1. layered hexagonal (held flat) GaN with Li on 12.5% of the cation sites and Nb on 12.5% of the cation sites, stress-free, one quasi-random Ga36Li6Nb6N48 cell: r2SCAN+rVV10 effective CN of N 3.8, mean N bond length 1.966 Å
2. monoclinic indium gallium zinc oxide in #10, N-N pair (N(O)–N(O)), Ga and Zn ordered in rows, charge -1, C1 symmetry, local vibrational mode: the 2nd highest of 2: RPBE at r2SCAN's lattice (remark: its lab check passed, but had no case like this; may lie within the host's longitudinal optical band) harmonic frequency 687 cm^-1
3. amorphous SiO2 surface with an OH density of 4.1 nm⁻², reaction C11H19O2* + H* → Hthd at a full inhibitor layer of 2,2,6,6-tetramethyl-3,5-heptanedione (enol) (bound by Hthd + OH* → C11H19O2* + H2O; 1.4 per nm²), 1.45 nm² of surface per supercell: r2SCAN+rVV10 (remark: this method missed its lab check on layers' densities and losses; one patch of a glass that a learned potential made; the reference surface relaxed to a lower form; the slab has a lower form) E_a 2.49 eV, ΔE_rxn to the adsorbed products 2.35 eV, reaction energy with products at infinite separation 3.46 eV, byproduct desorption energy, E_des 1.10 eV
4. reaction Ru(EtCp)2* + H* → Ru(EtCp)* + EtCpH* on Al-terminated RuAl(100), EtCpH: 1-ethylcyclopentadiene: harmonic transition-state theory on optB88-vdW//rev-vdW-DF2 (remark: the same calculation in rev-vdW-DF2 missed its lab check on barriers; only an estimate, as no saddle converged) log10 of the forward rate constant in s⁻¹ at 200 °C, per site at unit coverages -10.6, log10 of the forward rate constant in s⁻¹ at 300 °C, per site at unit coverages -6.6, log10 of the forward rate constant in s⁻¹ at 400 °C, per site at unit coverages -3.8, log10 of the reverse rate coefficient in s⁻¹ per surface site at 300 °C, for unit coverages of the reacting species -21.8